## tetragonal Zn2SO [No. 115]
PET-OMAD-S (machine-learned potential) results
VRH shear modulus G: 35.70 GPa
VRH Young's modulus: 95.85 GPa
highest phonon frequency at q = 0 for the cell used in the calculation: 428.2 cm-1
Poisson's ratio (Hill): 0.343
longitudinal sound speed in the polycrystalline material: 5.513 km s⁻¹
polycrystalline shear wave velocity: 2.699 km s⁻¹